Calculated properties

Calculations on interstitial hydrogen near the interface between SiO2 and Si(110) (1.3 Å into the amorphous SiO2 from interface 1, bonded to 2 Si at charge +1, bonded to 1 Si at charge -1) with TASK (remark: one site in one model; shallow levels aren't counted; its rebonding leaves an atom further out short of a bond; its depth differs with its charge) yield a thermodynamically stable charge state with the Fermi level at the Si valence band maximum of 1 e and a stable defect charge at the n-type limit of the Si gap (EF = E_CBM) of -1 e.

With TASK, we obtain for the N_Si point defect near the HfO2/Si(001) interface (2.1 Å into the Si from interface 1, the upper (001) face of Si against HfO2) (remark: one site in one model; shallow levels aren't counted; includes a wider rearrangement of the stack; its depth differs with its charge) a thermodynamically stable charge state with the Fermi level at the Si valence band maximum of 1 e and a stable defect charge at the n-type limit of the Si gap (EF = E_CBM) of -1 e.